First-principles data

rhombohedral Ag6P2O6SeS (R3, no. 146) by LDA → electron effective mass m* 0.29 m0
monoclinic CsLaTi2O6 (C2/m, no. 12) by SCAN (remark: doubtful) → electron effective mass m* 2.25 m0
Ba3SnS4 (Pmm2) by r²SCAN → electron effective mass m* 0.69 m0
tetragonal BaSn2S3 (I4/mmm, no. 139) by MN15-L → electron effective mass m* 0.16 m0
tetragonal RbSrBi (P4/nmm, no. 129) by HLE17 → electron effective mass m* 0.22 m0
orthorhombic Sr2K2AsPO8 (Amm2, no. 38) by PBEsol → electron effective mass m* 0.51 m0
K3RbCdAs2 (R3m) by r²SCAN → electron effective mass m* 0.25 m0
rhombohedral Cd3Hg2Zn2Te7 (R3m, no. 160) by r²SCAN → electron effective mass m* 0.05 m0
monoclinic Cd3In3P3SeS2 (Cm, no. 8) by r²SCAN → electron effective mass m* 0.09 m0
orthorhombic Rb2Na2TiSe4 (C222, no. 21) by PBEsol (remark: doubtful) → electron effective mass m* 1.74 m0
tetragonal ScInAl2N4 (P-4m2, no. 115) by PBEsol → electron effective mass m* 0.27 m0
trigonal Ba2SrO3 (P-3m1, no. 164) by r²SCAN → electron effective mass m* 0.52 m0
B3PAsSb (P3m1) by vdW-DF-cx → electron effective mass m* 0.31 m0
trigonal Ba3O2S (P-3m1, no. 164) by TASK → electron effective mass m* 0.49 m0
cubic LaNiBi (F-43m, no. 216) by PBEsol → electron effective mass m* 0.46 m0
rhombohedral NaBrCl2 (R-3m, no. 166) by vdW-DF-cx → electron effective mass m* 0.96 m0
Cd2GeSiAsP3 (P1) by PBEsol (remark: doubtful) → electron effective mass m* 0.10 m0
Pb2CdSSe2 (Imm2) by WC (remark: doubtful: the gap is so narrow that the bands may be inverted) → electron effective mass m* 0.17 m0
trigonal NaAlSe2 (P-3m1, no. 164) by BEEF-vdW → electron effective mass m* 0.42 m0
monoclinic RbSiH2 (C2, no. 5) by HSE06 → electron effective mass m* 0.49 m0
tetragonal Sr2SiO4 (I4/mmm, no. 139) by LDA → electron effective mass m* 0.53 m0
monoclinic Zn2ZrTiN4 (P2/m, no. 10) by PBEsol → electron effective mass m* 0.69 m0
TaRuAs (F-43m) by TASK → electron effective mass m* 0.32 m0
Ba2SrCdS4 (P2/m) by MS-B86bl → electron effective mass m* 0.27 m0